At the PET-OMat-S (machine-learned potential) level, the (001) surface of ZrTiN (space group #12) (9.9 Å film) shows a surface energy of 1.62 J m-2.